We ran r2SCAN meta-GGA on Nb3TaBa5O15 in P3m1, No. 156 and found that its mean electron mass is 1.02 m_e.